According to DFT (PBEsol), a palladium atom occupying a copper lattice site (PdCu) in YCu4Ga8 intermetallic (C2/m) (1 in 8) has an average DOS within approximately ±0.4 eV of the Fermi level of 0.291 states/eV per atom.
At the PET-OMAD-S (machine-learned potential) level, Zr2VMo2Ir (Cmcm) shows a Voigt–Reuss–Hill shear modulus of 58.19 GPa, a Young's modulus E in the Hill approximation of 157.9 GPa, a highest Γ-point phonon frequency of the simulation cell of 318.8 cm⁻¹, an alloy formation enthalpy from the P63/mmc parent compounds Zr2V3Ir and Zr2Mo3Ir of -25.90 meV per atom, a Voigt-Reuss-Hill Poisson ratio ν_VRH of 0.356 and a longitudinal acoustic velocity (polycrystalline average) of 5.069 km/s.
At the AM05 level, a (10-10)-oriented surface of BaZn intermetallic (P6_3/mmc) (12.0 Å film) (remark: doubtful: it includes the strain energy of another functional's geometry) shows a surface energy γ of 0.83 J/m².
According to vdW-DF2, Ti2VS3 (titanium vanadium sulfide) (P6_322) has a cell volume per atom of 15.8 Å³/atom.